Calculations on SrSiN2 (I-42d) with HSE06 yield a density of 4.561 g/cm³, a mean distance to the nearest neighbour of 1.965 Å, a lattice constant a of 5.402 Å, a lattice constant c of 7.172 Å and a mean distance from the Si site to its 4 nearest neighbours of 1.752 Å.
With PBEsol, we obtain for AuBaF5 (No. 2) a density of 5.215 g/cm³, a mean distance to the nearest neighbour of 2.075 Å, a lattice constant b of 4.902 Å, a lattice constant c of 6.305 Å and a mean distance from the Ba site to its 6 nearest neighbours of 2.645 Å.
With r2SCAN, we obtain for ZnIn2GeN4 (Pm) a density of 6.479 g/cm³, a mean distance to the nearest neighbour of 1.959 Å, a lattice constant a of 5.483 Å, a lattice constant b of 3.333 Å, a lattice constant c of 5.943 Å and a β of the conventional cell of 90.22 °.
With PBEsol, we obtain for Sc2Se (No. 129) a density of 4.372 g/cm³, a mean distance to the nearest neighbour of 2.684 Å, a lattice constant a of 3.765 Å, a lattice constant c of 9.052 Å and a mean distance from the Se site to its 6 nearest neighbours of 2.727 Å.
With r2SCAN, we obtain for Al4PtRh3 (No. 47) a density of 9.390 g/cm³, a mean distance to the nearest neighbour of 2.584 Å, a lattice constant a of 3.203 Å, a lattice constant b of 4.108 Å, a lattice constant c of 8.220 Å and a mean distance from the Rh site to its first shell of neighbours of 2.734 Å.
With r2SCAN, we obtain for W3Ti (No. 71) a density of 15.71 g/cm³, a mean distance to the nearest neighbour of 2.713 Å, a lattice constant a of 3.158 Å, a lattice constant b of 4.448 Å, a lattice constant c of 9.021 Å and a mean distance from the Ti site to its 8 nearest neighbours of 2.763 Å.
Calculations on PtMo2Nb (No. 123) with r2SCAN yield a density of 12.44 g/cm³, a mean distance to the nearest neighbour of 2.751 Å, a lattice constant a of 3.890 Å, a lattice constant c of 4.231 Å and a mean distance from the Mo site to its 12 nearest neighbours of 2.833 Å.
With r2SCAN, we obtain for TiTaGe2Si2 (No. 12) a density of 7.811 g/cm³, a mean distance to the nearest neighbour of 2.696 Å, a lattice constant a of 8.909 Å, a lattice constant b of 3.320 Å, a lattice constant c of 6.643 Å and a β of the conventional cell of 111.4 °.
With HSE06, we obtain for AuBaSeF (No. 129) a density of 8.090 g/cm³, a mean distance to the nearest neighbour of 2.709 Å, a lattice constant a of 4.370 Å, a lattice constant c of 9.291 Å and a mean distance from the Au site to its 4 nearest neighbours of 2.762 Å.
With r2SCAN, we obtain for Ca4Si2Se7S (No. 6) a density of 3.711 g/cm³, a mean distance to the nearest neighbour of 2.415 Å, a lattice constant a of 6.200 Å, a lattice constant b of 9.915 Å, a lattice constant c of 6.237 Å and a β of the conventional cell of 110.7 °.
With PBEsol, we obtain for Sn2LiNaF6 (No. 146) a density of 4.160 g/cm³, a mean distance to the nearest neighbour of 2.085 Å, a lattice constant a of 5.955 Å, a lattice constant c of 14.87 Å and a mean distance from the F site to its 4 nearest neighbours of 2.306 Å.
Calculations on Ga2ZnSiAsP3 (No. 8) with HSE06 yield a density of 4.089 g/cm³, a mean distance to the nearest neighbour of 2.312 Å, a lattice constant a of 7.766 Å, a lattice constant b of 7.761 Å, a lattice constant c of 6.638 Å and a β of the conventional cell of 125.6 °.
With r2SCAN, we obtain for InPdAgSc (No. 216) a density of 8.516 g/cm³, a mean distance to the nearest neighbour of 2.872 Å, a lattice constant a of 6.632 Å and a mean distance from the Ag site to its 12 nearest neighbours of 3.020 Å.
With PBEsol, we obtain for ferroelectric lithium tantalate a density of 7.442 g/cm³, a mean distance to the nearest neighbour of 1.945 Å, a lattice constant a of 5.144 Å, a lattice constant c of 13.78 Å and a mean distance from Ta to its 6 nearest neighbours of 1.990 Å. In experiments on it, the density is 7450 kg/m³ (single crystal, trigonal 3m) and a = 5.154, c = 13.784 Å (298 K, melt Ta/Li ratio 1.000).
Calculations on Zr2N2S (No. 139) with r2SCAN yield a density of 3.912 g/cm³, a mean distance to the nearest neighbour of 2.207 Å, a lattice constant a of 4.000 Å, a lattice constant c of 12.87 Å and a mean distance from the Zr site to its 5 nearest neighbours of 2.207 Å.
With HSE06, we obtain for CaZnOSe (P63mc) a density of 4.399 g/cm³, a mean distance to the nearest neighbour of 2.145 Å, a lattice constant a of 3.864 Å, a lattice constant c of 11.70 Å and a mean distance from the Se site to its 3 nearest neighbours of 2.459 Å.
Calculations on Zr2Rh2BiSb (P-4m2) with r2SCAN yield a density of 9.321 g/cm³, a mean distance to the nearest neighbour of 2.742 Å, a mean distance from Sb to its 4 nearest neighbours of 2.726 Å and a mean distance from Bi to its 4 nearest neighbours of 2.775 Å.
With r2SCAN, we obtain for Sr2AgAuCo2Si4 (C222) a density of 6.469 g/cm³, a mean distance to the nearest neighbour of 2.628 Å, a lattice constant a of 5.989 Å, a lattice constant b of 10.15 Å, a lattice constant c of 5.995 Å and a mean distance from the Co site to its 4 nearest neighbours of 2.482 Å.
With r2SCAN, we obtain for Ru2GaP (P4/mmm) a density of 9.761 g/cm³, a mean distance to the nearest neighbour of 2.528 Å, a lattice constant a of 2.926 Å, a lattice constant c of 6.016 Å and a mean distance from the Ga site to its 14 nearest neighbours of 2.765 Å.
Calculations on SbTaO4 (No. 36) with r2SCAN yield a density of 7.339 g/cm³, a mean distance to the nearest neighbour of 1.955 Å, a lattice constant a of 3.924 Å, a lattice constant b of 14.71 Å, a lattice constant c of 5.750 Å and a mean distance from the Sb site to its 6 nearest neighbours of 2.416 Å. As measured, SbTaO4 (stibiotantalite, Pna21) has a density of 7.5 g/cm³ (single crystal, specific gravity).
Calculations on Zr2Sc3LaMg2O2 (No. 69) with r2SCAN yield a density of 4.631 g/cm³, a mean distance to the nearest neighbour of 2.445 Å, a lattice constant a of 8.863 Å, a lattice constant b of 9.174 Å, a lattice constant c of 9.469 Å and a mean distance from Sc to its 2 nearest neighbours of 2.198 Å.
Calculations on InAlCu2SeSTe2 (No. 1) with r2SCAN yield a density of 5.281 g/cm³, a mean distance to the nearest neighbour of 2.417 Å, a lattice constant a of 5.849 Å, a lattice constant b of 5.880 Å, a lattice constant c of 7.116 Å and a mean distance from Al to its 4 nearest neighbours of 2.494 Å.
Calculations on Si2SeO3 (No. 5) with r2SCAN yield a density of 2.888 g/cm³, a mean distance to the nearest neighbour of 1.723 Å, a lattice constant a of 8.849 Å, a lattice constant b of 4.866 Å, a lattice constant c of 5.559 Å and a β of the conventional cell of 118.4 °.
Calculations on KSeS7 (No. 8) with rVV10 yield a density of 2.319 g/cm³, a mean distance to the nearest neighbour of 2.100 Å, a lattice constant a of 9.727 Å, a lattice constant b of 9.529 Å, a lattice constant c of 5.296 Å and a β of the conventional cell of 92.19 °.